AgScZr2 (Pmm2, #25), on the lattice of MgScZr2 / SCAN / density of states within about 0.2 eV of the Fermi energy 1.303 states/eV per atom / mean carrier speed at the Fermi energy 2.178 10⁵ m/s
Ta3VW4 (Cmmm) / r²SCAN / density of states within about 0.2 eV of the Fermi energy 0.807 states/eV per atom
Nb3Ru4Cu (I4/mmm, #139) / HISS / density of states within about 0.2 eV of the Fermi energy 0.149 states/eV per atom
CoCu2In2 (P3m1) / MVS / density of states within about 0.2 eV of the Fermi energy 0.702 states/eV per atom / spin polarization ratio near the Fermi energy -56.03 %
Mg2ScPd2 (C2/m, #12) / DFT-LDA / density of states within about 0.2 eV of the Fermi energy 0.523 states/eV per atom
Mg4Al (Immm, #71) / r²SCAN / density of states within about 0.2 eV of the Fermi energy 0.369 states/eV per atom / G_H 28.26 GPa / VRH Young's modulus 70.48 GPa / ν_VRH 0.247 / longitudinal sound speed in the polycrystalline material 6.544 km s⁻¹ / polycrystalline shear wave velocity 3.793 km s⁻¹
ScPtRhIn (F-43m, #216) / BEEF-vdW / density of states within about 0.2 eV of the Fermi energy 0.766 states/eV per atom / mean carrier speed at the Fermi energy 4.500 10⁵ m/s
ScCdGa (P-6m2) / LDA (VWN) / density of states within about 0.2 eV of the Fermi energy 0.682 states/eV per atom / mean carrier speed at the Fermi energy 4.525 10⁵ m/s
TiSnS2Se2 (Pm, #6) / r²SCAN+D3(BJ) / density of states within about 0.2 eV of the Fermi energy 0.185 states/eV per atom
SrRu2S4O2 (C2, #5), -1% biaxial strain in the (001) plane / AM05 / density of states within about 0.2 eV of the Fermi energy 0.535 states/eV per atom
Ga2Se2Te (R-3m, #166), +1% biaxial strain in the (0001) plane / rVV10 / density of states within about 0.2 eV of the Fermi energy 0.345 states/eV per atom / strain energy per atom 1.645 meV per atom / average of the two in-plane principal stresses (tension taken as positive) 1.010 GPa
VSTe (P3m1, #156) / r²SCAN / density of states within about 0.2 eV of the Fermi energy 0.632 states/eV per atom / spin polarization ratio near the Fermi energy 75.25 % / largest local spin magnetic moment μ_spin 1.538 μB
Pd3WSe5 (R3) / optB88-vdW / density of states within about 0.2 eV of the Fermi energy 0.483 states/eV per atom
MoNi2 (Cmcm) / r²SCAN+rVV10 / density of states within about 0.2 eV of the Fermi energy 0.785 states/eV per atom
Zr3S4Te2 (P3m1, #156), -3% biaxial strain in the (0001) plane / HSE06+D3(BJ) / density of states within about 0.2 eV of the Fermi energy 0.215 states/eV per atom / strain energy per atom 19.59 meV per atom / average of the two in-plane principal stresses (tension taken as positive) -4.330 GPa
delta-AuSn (P63/mmc) / SCAN / density of states within about 0.2 eV of the Fermi energy 0.301 states/eV per atom / mean carrier speed at the Fermi energy 11.61 10⁵ m/s